Calculated properties

[r2SCAN meta-GGA] amorphous Ga-Zn oxide (Ga:Zn = 5:1), 15 O atoms (those within 4 Å of the defect) at an O vacancy holding one H (charge +1; as H on metal; the missing O was bonded to 3 Ga; nearest metals Ga at 1.8 Å, Ga at 2.0 Å, Ga at 2.0 Å, Zn at 3.2 Å and Ga at 3.4 Å) (remark: not checked against measurements; a learned potential made the glass; includes a lasting rearrangement of the glass; without the cell's charged background, about 0.2 eV higher per unit of positive charge): average O 1s XPS binding-energy shift (initial-state approximation, referenced to the same atoms without the defect) = 0.10 eV
[RPBE//rev-vdW-DF2] reaction AlCpI* → AlI* + (Cp)* on Al/Sc-terminated Al3Sc(111): forward activation barrier from the adsorbed reactant = 0.35 eV
[GGA-PBEsol] Zn/Ti co-substituted wurtzite AlN with cation-site fractions of 16.7% Zn and 16.7% Ti, (0001) film at +3% biaxial strain, one quasi-random Al32Zn8Ti8N48 cell, single domain (remark: not checked against measurements): piezoelectric modulus e33 = 2.80 C/m2, piezoelectric modulus e31 = -0.38 C/m2, piezoelectric modulus e15 = -0.09 C/m2, piezoelectric modulus e31,f of a laterally clamped film = -2.14 C/m2
[rev-vdW-DF2//r2SCAN+rVV10] SiH4 adsorbed on amorphous SiO2 with 4.1 F per nm², coverage 0.69 per nm², intact (remark: not checked against measurements; one small patch, and a learned potential made the glass; the surface is metastable, as it has a lower form): binding energy to the surface (negative if bound) = -0.26 eV
[CCSD(T)//ωB97X-D3(BJ)] the gas-phase protolysis GeCl4 + HCOOH → GeCl3OCHO + HCl (remark: the same calculation in ωB97M-V missed its lab check on activation energies; its basis overbinds saddles with such heavy atoms, so the barrier is probably too low): activation enthalpy ΔH‡ at 298 K for the singlet pathway from isolated reactants = 79.7 kJ/mol
[RPBE-D3//r2SCAN+rVV10] TiCl4 adsorbed on chlorinated α-Al2O3(0001), with 5.1 terminal Cl and 5.1 bridging OH per nm², coverage 0.73 per nm², intact (remark: not checked against measurements): binding energy to the surface (negative if bound) = -0.27 eV
[PBEsol at r2SCAN's lattice] diamond cubic Si, pair made of carbon on a lattice site and carbon in an interstitial position (C_Si–C_i), charge 0, D2d symmetry (remark: the ground state's spin is unsure): C–C bond length at the defect (64-site supercell, single k-point) = 1.421 Å
[HSE06 (partly with r2SCAN force constants) + T-matrix and Boltzmann transport] zincite (ZnO), carbon at the zinc position (C_Zn), charge +2, C relaxed off the site, no free-carrier scattering, 1e20 defects/cm³, 300 K, relaxation-time approximation (remark: the same calculation in r2SCAN missed its lab check on dopants that give free carriers; the defect's scattering is probably a little low; rough, as an atom is too loosely held to be harmonic): ν at 50% cumulative κL = 2.6 THz, phonon mean free path Λ corresponding to a normalized cumulative thermal conductivity of 50% = 16 nm
[HSE06-D3(BJ)//r2SCAN+rVV10 with a CCSD(T) cluster correction] H/4H-SiC(0001) at a coverage of one H on every surface Si site, etch step (*C)3SiH + CF3(g) → (*C)3Si• + CHF3(g) (CF3• taking H), 0.98 nm² cell (remark: this method missed its lab check on barriers; on the hexagonally stacked one of this polytype's two terraces; semilocal DFT tends to lower or remove radicals' barriers): Ea (from the adsorbed state) = 0.29 eV, barrier height relative to the separated reactants = 0.15 eV, backward activation energy Ea,b (adsorbed products as reference) = 0.99 eV, maximum energy increase from any state to any later state along the reaction path, counting desorption = 0.29 eV
[r2SCAN+rVV10] niobium substituted for lithium at the 180° domain wall on the (11-20) plane of LiTaO3 (space group R3c), the Y wall, charge +4, defect at (0.25, 0.25, 0.25) of the non-polar parent's rhombohedral cell, one defect per 81 Å² of wall (remark: not checked against measurements; the periodic cell distorts the wall's potential step; uncorrected for its images' field, which can attract the wall): defect–domain-wall binding energy (positive = attractive) = 0.046 eV, energy difference between the two domains (absolute value) = 0.000 eV
[HSE06 on r2SCAN geometries] amorphous In-Ga-Zn oxide (In:Ga:Zn = 5:1:6), O atom (bonded to 2 In and 2 Zn at 1.97 to 2.25 Å), defect-free, quenched sample 1 (remark: such values missed their lab check; a learned potential made the glass): ¹⁷O NMR quadrupolar coupling parameter C_Q = -2.30 MHz
[dielectric-dependent range-separated hybrid r2SCAN] substitutional Hf–S vacancy complex, with Hf at the Mo site, in freestanding monolayer 2H-MoS2 (remark: such values missed their lab check): (1+/0) level relative to the valence band maximum = 0.23 eV, (1+/0) level's depth below the conduction band minimum = 2.52 eV, (+1/0) charge transition level relative to the vacuum level = -6.43 eV, (0/1-) level relative to the valence band maximum = 1.19 eV, (0/1-) level's depth below the conduction band minimum = 1.56 eV, (0/-1) charge transition level relative to the vacuum level = -5.46 eV
[optB88-vdW//r2SCAN+rVV10] clean W(110), Si2Cl6 adsorbed on a full inhibitor layer of butanethiol (bound by BuSH → C4H9* + S* + ½ H2; 2.7 per nm²), 1.48 nm² cell (remark: not checked against measurements): ΔE_ads for the molecularly adsorbed state (negative = stable) = -0.86 eV
[PBE0-D3(BJ)//ωB97X-D3(BJ)] cleavage of the GaH2–H2O bond in gas-phase GaH2(OH2) (remark: not checked against measurements): energy required to break the bond at T = 0 K = 0.38 eV
[r2SCAN-D4//ωB97X-D3(BJ)] gas-phase dissociative ionization e⁻ + i-C3F7 → CF3CCF3 + F⁺ + 2 e⁻, parent molecule: heptafluoroisopropyl radical (remark: not checked against measurements): thermodynamic threshold energy at 0 K = 22.59 eV
[transition-state theory on rev-vdW-DF2//r2SCAN+rVV10] bare TiN(100), reaction Ru(tmm)(CO)3 → Ru(tmm)(CO)2* + CO* (Ru(tmm)(CO)3 = tricarbonyl(trimethylenemethane)ruthenium) at a full inhibitor layer of trichloro(propyl)silane (bound by Si(nPr)Cl3 → SiC3H7Cl2* + Cl*; 1.7 per nm²), less one molecule per cell,, 1.78 nm² cell, gas at 10 Pa (remark: not checked against measurements; a by-product's leaving isn't counted; from a constrained structure, not a true saddle; its electronic state is in doubt; the product can fall back, so it assumes a further step that takes 1 s; with estimated vibrations): log10 of the site-normalized net reaction rate in s⁻¹ at 150 °C, with competing channels neglected = -6.0, log10 of the site-normalized net reaction rate in s⁻¹ at 250 °C, with competing channels neglected = -7.5, log10 of the site-normalized net reaction rate in s⁻¹ at 350 °C, with competing channels neglected = -8.4
[dielectric-dependent range-separated hybrid r2SCAN] Zn substituting for W in free-standing monolayer 2H-WSe2 (remark: such values missed their lab check): (1+/0) level relative to the valence band maximum = 0.41 eV, (1+/0) level's depth below the conduction band minimum = 2.16 eV, (+1/0) charge transition level relative to the vacuum level = -5.35 eV, (0/1-) level relative to the valence band maximum = 1.23 eV, (0/1-) level's depth below the conduction band minimum = 1.35 eV, (0/-1) charge transition level relative to the vacuum level = -4.54 eV
[r2SCAN+rVV10] polar orthorhombic (Pca21) HfO2 with Y on 6.25% of the cation sites and Ta on 6.25% of the cation sites, stress-free, one quasi-random Hf28Y2Ta2O64 cell, single domain, axis 1 the long one and 3 along the polarization as counted from fluorite (remark: not checked against measurements): piezoelectric modulus e33 = -1.43 C/m2, piezoelectric modulus e31 = -1.63 C/m2, piezoelectric modulus e32 = -1.46 C/m2, piezoelectric modulus e15 = -0.23 C/m2, piezoelectric modulus e24 = 0.67 C/m2
[scalar-relativistic r2SCAN] isolated Sc⁰–Rb⁰ atom pair, lowest electronic state found, the interaction energy over the bare nuclei's repulsion (remark: not checked against measurements): screening function φ(1.2 Å) = 0.00686, screening function φ(1.3 Å) = 0.00518, screening function φ(1.4 Å) = 0.00390, screening function φ(1.5 Å) = 0.00294, screening function φ(1.6 Å) = 0.00221, screening function φ(1.8 Å) = 0.00123
[HISS] Si dangling bond back-bonded to three Si atoms near the SiO2/Si(001) interface (model 3), 0.8 Å into the Si from interface 2, total charge -1, reaction: Si-H + H in a bond of the channel → bare Si + H2 (remark: one path at one site in one model; the bonds that change differ from those named; the reactants have a lower arrangement; the same calculation in HSE06 missed its lab check): energy of the initial state relative to the neutral dangling bond alone, H2 in the gas and an electron at the conduction edge of Si = 0.11 eV
[transition-state theory on rev-vdW-DF2//r2SCAN+rVV10] amorphous WO3 with 4.1 OH/nm² (model of the native oxide on W), MoO2Cl2 adsorbed on a full inhibitor layer of butanethiol (bound by BuSH + OH* → C4H9S* + H2O; 4.1 per nm²), 1.46 nm² cell (remark: not checked against measurements; one patch of a glass that a learned potential made; with estimated vibrations): log10 of the molecular desorption rate constant in s⁻¹ at 250 °C = 12.4
[LC-ωPBE-D3(BJ)/SMD//B3LYP-D4] F⁻-induced Ge–Sn bond scission in the GeSn model cluster Ge(OH)3-SnH3 in water, 3 further explicit waters, etchant at 1 mol/L, associative path (remark: this method missed its lab check; the change with temperature is unreliable): log10 of the per-bond transition state theory rate in s⁻¹ at 80 °C in 1 M etchant = -6.8
[r2SCAN meta-GGA] amorphous In-Ga-Zn oxide (In:Ga:Zn = 2:2:1), O atom (bonded to 3 In; 3.36 Å from the defect) at interstitial H (charge +1; as a hydroxyl; nearest metals In at 2.3 Å, In at 2.6 Å, In at 2.7 Å, In at 2.7 Å and Ga at 3.0 Å) (remark: such values missed their lab check; a learned potential made the glass; includes a lasting rearrangement of the glass): ¹⁷O NMR quadrupolar coupling parameter C_Q = 3.79 MHz, quadrupolar asymmetry = 0.85
[PBE0-D4//rev-vdW-DF2] sublimation Hf2(C6H15NSi)2(NMe2)4(s) → Hf2(C6H15NSi)2(NMe2)4(g) (C6H15NSi has SMILES CC(C)(C)[Si](C)(C)[N-2]), molecular crystal, space group P21/c, 2 formula units per primitive cell (remark: the same calculation in rev-vdW-DF2 missed its lab check on differences between like compounds): static sublimation energy without vibrational contributions = 125.0 kJ/mol, sublimation enthalpy at 298 K, estimated as the static lattice energy magnitude minus 2RT = 120.0 kJ/mol, D4 vdW part of the vibrationless sublimation energy = 151.1 kJ/mol
[r2SCAN+rVV10] Mo(110) with half a monolayer of O adsorbed at three-fold hollows in a (2×1) pattern, C atom (bonded to H, 2 C and Hf; one of 10 alike) of intact adsorbed HfCp2Me2, coverage 0.89 per nm² (remark: at best metastable, as a reacted form is lower): C–H bond length = 1.08 Å, C-C bond length (min) = 1.41 Å, longest C–C bond length = 1.42 Å, C–Hf bond length = 2.49 Å, height h above the top non-H atom of the adsorbate-free slab = 4.4 Å
[HSE06 hybrid DFT] monoclinic ZrO2 (space group P2_1/c, no. 14), lithium at the zirconium position (Li_Zr), in its lowest form at each charge (remark: not checked against measurements): trace of the relaxation volume tensor for q = -3, EF at the VBM = 4.1 Å^3, relaxation volume for q = -3, EF at the CBM = 5.8 Å^3, change in formation energy per unit tensile biaxial strain in the (001) plane for charge state -3 with the Fermi level at the valence band maximum = -187 meV/%, strain derivative of the defect formation energy under uniaxial tension along [100], charge state -3, Fermi level at the VBM = -130 meV/%
[ωB97M(2)//PBE0-D3(BJ)] gas-phase reaction As(OMe)3 + NH3 → As(NH2)(OMe)2 + MeOH (remark: not checked against measurements): 298 K reaction enthalpy = 27.5 kJ/mol
[detailed balance with unit sticking on rev-vdW-DF2] CH3NHCCH adsorbed on CoAl(110) exposing both Al and Co atoms (remark: this method missed its lab check on binding energies): log10 of the desorption rate constant in s⁻¹ at 200 °C = -16.5, log10 of the desorption rate constant in s⁻¹ at 300 °C = -10.5, log10 of the desorption rate constant in s⁻¹ at 400 °C = -6.3
[r2SCAN+rVV10] rock salt AlN with Zn on 6.25% of the cation sites and Mo on 2.08% of the cation sites, stress-free, one quasi-random Al44Zn3MoN48 cell (remark: this method missed its lab check): energy above the wurtzite phase = 312.6 meV per formula unit
[CCSD(T)//ωB97X-D3(BJ)] the gas-phase dissociative ionization e⁻ + MoSCl2 → MoSCl⁺ + Cl + 2 e⁻ (remark: not checked against measurements; some of this molecule's thresholds have a large triples correction; spin-contaminated): thermodynamic threshold energy at 0 K = 12.36 eV
[ωB97M-V//ωB97X-D3(BJ)] the gas-phase dissociative ionization e⁻ + ZrEtCl2 → ZrEtCl + Cl⁺ + 2 e⁻ (remark: not checked against measurements; a ground state's spin is unsure): thermodynamic threshold energy at 0 K = 18.38 eV
[DFT-LDA] monoclinic (P21/c) HfO2 with V on 3.12% of the cation sites and N on 1.56% of the anion sites, stress-free, one quasi-random Hf31VO63N cell (remark: not checked against measurements): pseudocubic lattice parameter, shortest axis = 5.044 Å, pseudocubic lattice parameter bpc, with apc ≤ bpc ≤ cpc = 5.132 Å, longest pseudocubic axis = 5.209 Å